Calculated properties

Compound  Symmetry  System  experiment  Theory  Remark  Calculated band gap [eV]
MgCu2In2S5  P1  Cm order  -  DFT-HSE06  -  1.31
BaCaMg4Sb4  Cmme, #67  -  -  DFT-PBEsol  doubtful: the gap is so narrow that the bands may be crossed or inverted  0.09
Sn2PSe2  R-3m, #166  -  -  MS0  -  0.00
KBaBi  P-62m  -  -  DFT-PBEsol  -  0.27
ordered Sn0.5Si1.5O3  R3, #146  R3 order with 50% unlike pairs  -  DD-r2SCANH  -  2.31
Ti2WAl2  C2/m, #12  at 15 GPa  -  r2SCAN+SOC  -  0.00
LiCuS  Cmcm, #63  -  LiCuS (phase not stated): optical gap = 2.0 eV (indirect transition assumed, sputtered film, optical transmission and reflection)  DFT-HSE06  -  2.14
ordered Cd0.75Hg0.25S  Amm2, #38  -1.5% biaxial strain in the (010) plane  -  DD-PBE0  -  1.64